DFT results

We ran r2SCAN on a substitutional In impurity at the Ga site in Y4PdAg2Ga in R-3m (1 out of 4) and found that its lattice parameter a is 5.078 Å, its cell length c is 24.89 Å, its mean dopant–neighbour distance over the 14 closest atoms is 3.334 Å and its ΔV_atom/V_atom is 1.015 %.